First-principles data

Crystal & Symmetry & System & Method & Result & experiment \\
\hline
Mn$_{2}$Ni$_{4}$GaGe & #166 & - & r2SCAN & ρ 8.44 g/cc; energy above the convex hull of competing phases 12 meV per atom; energy of cohesion 4.31 eV per atom; density of states at the Fermi level 0.57 per eV per atom & - \\
Fe$_{2}$O$_{3}$ & #15 & - & HSE06+D3 & largest local moment 3.95 Bohr magnetons; saturation magnetisation μ_0M_s 0.00 T; energy gain of the FM state over the most stable alternative spin configuration -263 meV per magnetic atom & Fe2O3 (α, corundum, R-3c): ordered moment 5 μB (for Fe); Fe2O3 (γ, maghemite, spinel, Fd-3m): saturation magnetisation 0.503 T (298 K, approximate, bulk value) \\
Hg2I3Br & Pmm2 & gap: HSE06, wavelength: 589, thickness: 500 & r2SCAN+D3 & computed Kane energy parameter of the lowest vertical band-to-band transition 1.21 eV & - \\
LaY$_{3}$ & #221 & - & r2SCAN & atomic volume 34.5 Å3/atom & - \\